Computed values

At the r²SCAN+rVV10 with HSE06 band edges level, orthorhombic K2S3 (100) on a rhombohedral CdCl2 (0001) substrate shows a valence offset (film less substrate) of 3.48 eV and a conduction offset (film less substrate) of 0.98 eV.

According to r²SCAN+rVV10, Pm-3m SrHg(100) on I4/mmm Pr2O2Te(102) has a shortest distance across of 2.66 Å and an interface dipole of 1.27 eV.

According to r²SCAN, PdSn on diamond(110) has an interface energy of 4.39 J/m².

At the r²SCAN with hybrid band edges level, the Hf0.6Si0.4O1.22N0.52/WSe2 monolayer heterojunction (remark: a learned potential made the glass; this method failed its lab check) shows an electron barrier of 1.407 eV and a hole barrier of 1.985 eV.

At the HSE06 level, Ge [Fd-3m] shows a calculated band gap with spin-orbit coupling of 0.72 eV.

According to HSE06, cubic AlAs (110) on a tetragonal AlGaAs2 (100) [zincblende (110)] substrate, fit 3 (remark: this method missed its lab check) has a valence offset (film less substrate) of -0.25 eV and a conduction offset (film less substrate) of -0.04 eV.

At the HSE06+SOC level, MgS/ZnSe0.875Te0.125 on GaAs(001) shows an electron barrier from the first layer into the second of -0.546 eV, a hole barrier from the first layer into the second of -1.917 eV, a calculated first layer's gap of 4.534 eV and a calculated second layer's gap of 2.072 eV.

At the r²SCAN with HSE06 band edges level, Cr3Si in contact with InP (110) (remark: this method failed a lab check: a barrier's change between two contacts on one III–V crystal; this method failed a lab check: a barrier's change between two nitrides or other such compounds on Si or Ge) shows an electron barrier of 0.40 eV and a hole barrier of 0.94 eV.